Simulation summary

According to r²SCAN+rVV10, SnSc2SiSe6 [No. 193] has a volume of 26.5 Å^3/atom. At the r²SCAN level, PdHfGe [No. 189] shows a shear modulus μ of 70 GPa and a Young's modulus (Y) of 183 GPa. According to r²SCAN+U, Mo12CoMg11O48 [No. 5] (remark: the magnetic order is undecided) has a largest site-resolved magnetic moment of 2.50 μ_B, a magnetic polarization J of 0.01 T and an energy gain of the FM state over the most stable alternative spin configuration of 0.0 meV per magnetic atom. At the r²SCAN+rVV10 level, zinc-blende GaBi [F-43m] shows an E_form of 0.01 eV atom⁻¹.